{"compound": "diffusion of Mn within the plane of the Σ3 (112)/[1-10] symmetric tilt GB of FCC Cu", "method": "RPBE", "remark": "the same calculation in r2SCAN missed its lab check", "activation energy for migration of the Mn–vacancy pair on Cu sites along [1-10] [eV]": 0.46, "activation energy for migration of the Mn–vacancy pair on Cu sites along [11-1] [eV]": 0.68, "diffusion barrier of the Mn interstitial or interstitialcy along [1-10] [eV]": 0.66, "diffusion barrier of the Mn interstitial or interstitialcy along [11-1] [eV]": 0.68}